First-principles data

Formula  Space group  System  Theory  Remark  Substitution energy [eV]
magnesium scandium selenide (MgSc2Se4)  I41/amd  Bi at the Mg position (BiMg), 1/4 substitution  PET-OMAD-S (machine-learned potential)  -  2.87
WNb3  Fm-3m  In at the W position (InW), 1/8 substitution  PBE  -  0.28
B1 magnesia  -  Sb at the Mg position (SbMg), 1/16 substitution  SevenNet-l3i5 (machine-learned potential)  -  7.95
Al4HfZrC5  Cm  Ga substituting for Al (site 1 of 4), 1 in 12  PET-OMat-S (machine-learned potential)  -  1.24
AlZn  R-3m  In at the Al position (InAl), 1/16 substitution  PBE  -  0.58
TaMo2ReS8  Pmm2  N substituting for S (next to 1 Mo and 2 Ta), 1 in 16  r2SCAN+D3(BJ)  -  1.37
zinc-blende AlP  F-43m  Ga substituting for Al, 1 in 16  PET-OMAD-S (machine-learned potential)  -  0.35
Ga2AlPAs2  I-4m2  Hg substituting for Al, 1 in 5  PET-OMat-S (machine-learned potential)  -  1.74
ordered InGa0.5Al0.5O3  P-6m2  Cd at the In position (CdIn), 1/6 substitution  PBEsol  -  3.10
rock-salt chromium mononitride  Fm-3m  W at the Cr position (WCr), 1/16 substitution  PBEsol  not the ground state  0.29
potassium bromide (KBr)  R-3m  Te at the Br position (TeBr), biaxial ε∥ = -2.4% on (111), doping level 1/16  PBE+D3  doubtful: it includes the strain energy of another functional's geometry  3.89
ordered WS0.5Se1.5  P3m1  Br at the S position (BrS), 1/4 substitution  PBE  doubtful: it includes the strain energy of another functional's geometry  2.03
Al2Ta3Ti3C4  P3m1  Hf at the Ti position (HfTi) (site 3 of 3), 1/12 substitution  r2SCAN  -  0.20
NbTaO5  Pm  Zr at the Ta position (ZrTa), 1/4 substitution  revTPSS  doubtful: it includes the strain energy of another functional's geometry  0.56
Bi2Sb2S3Te3  Cm  Sn substituting for Bi (next to 6 S), 1 in 6  MACE-MPA-0+D3(BJ) (machine-learned potential)  -  -0.04
monoclinic GaInO3  C2/m  Zn at the Ga position (ZnGa), 1/6 substitution  MACE-MPA-0 (machine-learned potential)  -  2.12
Al4NiPt3  R3  Li at the Ni position (LiNi), 1/4 substitution  r2SCAN  -  0.07
theta-tantalum mononitride  -  O at the N position (ON), 1/18 substitution  PBEsol  -  -0.30
chalcopyrite copper gallium selenide  I-42d  Sn at the Ga position (SnGa), 1/8 substitution  PBE  -  1.23
Zr2CN  P4/mmm  Sc at the Zr position (ScZr) (next to 2 C and 4 N), 1/16 substitution  PBE  doubtful: it includes the strain energy of another functional's geometry  -0.16
NbRu2Al  Fm-3m  Hg substituting for Al, 1 in 8  PBEsol  -  2.73
AgScGe  P31m  Ga at the Ge position (GaGe) (next to 6 Ag and 3 Sc), 1/18 substitution  SevenNet-l3i5 (machine-learned potential)  -  0.07
ReHfS2Se2  P-6m2  Br at the Se position (BrSe), ε_biaxial = +2.4%, strain plane (0001) in the ordered-cell basis, doping level 1/8  MACE-MPA-0 (machine-learned potential)  doubtful: it includes the strain energy of another functional's geometry  -0.62
AuLaBaSi3  Amm2  As at the Si position (AsSi) (site 1 of 6), 1/12 substitution  PBE  doubtful: it includes the strain energy of another functional's geometry  -0.67